{"formula": "Cd3Zn2Se2Te3", "sg": "Imm2", "case": "(100) surface, 8.7 Å film", "xc": "DFT-r2SCAN", "E_surf [J/m2]": 0.26}
{"formula": "cubic MgPd2Zr", "sg": "Fm-3m", "case": "(110)-oriented surface, 4.6 Å slab", "xc": "PET-MAD-S 1.6 (machine-learned potential)", "E_surf [J/m2]": 1.33}
{"formula": "tetragonal CoCu", "sg": "P4/nmm", "case": "(100)-oriented surface, 7.1 Å slab", "xc": "MACE-MPA-0 (machine-learned potential)", "E_surf [J/m2]": 1.81}
{"formula": "orthorhombic HMgN", "sg": "Ama2", "case": "(110)-oriented surface, 3.5 Å slab", "xc": "HISS", "remark": "doubtful: it includes the strain energy of another functional's geometry", "E_surf [J/m2]": 0.95}